First-principles data

Formula & Symmetry & Theory & Result \\
\hline
sulvanite Cu3NbTe4 & P-43m & Boltzmann equation in r2SCAN+rVV10 & fraction of the phonon thermal conductivity carried by interband tunneling at 300 K (r2SCAN BTE) 1.11 %; κ_L anisotropy (max/min) at 300 K from the r²SCAN phonon BTE 1.00; worst-direction phonon thermal conductivity k_ph at 300 K (Boltzmann transport, r2SCAN) 5.68 W/(m K); mean relative phonon linewidth at 300 K (BTE, r2SCAN) 1.01 %; κ_l,avg (300 K, phonon BTE, r2SCAN) 5.68 W/(m K) \\
FeMn₂O₅ & P2₁/m & r2SCAN+U & E_f -1.8 eV atom⁻¹ \\
Al₄Ni₃Pt & P4/mmm & G0W0 from r2SCAN & inelastic lifetime τ of 2 eV electrons in the G0W0 approximation 10.4 fs; G0W0 electron inelastic mean free path at 2 eV 7.8 nm; G0W0 electron inelastic mean free path at 5 eV 2.9 nm; τ_h at 2 eV (G₀W₀) 5.5 fs; hole λ_inel (2 eV, G₀W₀) 0.9 nm \\
wurtzite-derived MoN₄Zn₃ & - & DFT-r2SCAN & theoretical density 5.97 g cm⁻³; formation energy with respect to competing phases -128 meV/atom; energy of cohesion 4.01 eV atom⁻¹ \\